At the GGA-PBEsol level, the (100) surface of tetragonal CsAuBr3 perovskite (I4/mmm) (15.3 Å film) shows an electron affinity of 5.24 eV.
According to GGA-PBEsol, a (110)-oriented surface of Co8Mo (I4/mmm) (t_film = 15.8 Å) has a work function Φ of 4.75 eV.
At the optB86b-vdW level, a (001)-oriented surface of Al6Fe5 (Immm) (t_film = 17.7 Å) shows a net magnetic moment μ of 0.43 μB per atom.
According to GGA-PBEsol, a (100)-oriented surface of CdO6SnW (P42nm) (t_film = 7.3 Å) has a surface energy of 0.88 J/m^2.